Computed values

[GGA-PBE] trigonal CsInMoWO8 in P3m1, neutral vacancy on the O sublattice (site 2 of 4), 36-atom cell, chemical potentials of the pure elements: defect formation energy = 4.62 eV